DFT results

When BaHg2P2 (space group I4/mmm) is calculated with PBEsol, the volume is 24 Å³ per atom.
We ran PBEsol on HfTaCSi (space group R3m) and found that its volume is 14 Å³ per atom.
When Co2Pd (space group P-3m1) (-1.5% biaxial strain in the (0001) plane) is calculated with LDA, the volume is 11 Å³ per atom.
When InSbSe3 (space group R3m) (at 8 GPa) is calculated with LDA, the volume is 22 Å³ per atom.
We ran PET-OMat-S (machine-learned potential) on CSiO4 (space group I4_1md) and found that its volume is 10 Å³ per atom.
We ran PBEsol on Ba2ZrHfO6 (space group P4/mmm) and found that its volume is 15 Å³ per atom.
When Ru2MoNi (space group P2/m) is calculated with PET-OMat-S (machine-learned potential), the volume is 14 Å³ per atom.
When Pb2SiGe3 (space group Cm) (+2.4% uniaxial strain along [001]) is calculated with PET-OMat-S (machine-learned potential), the volume is 30 Å³ per atom.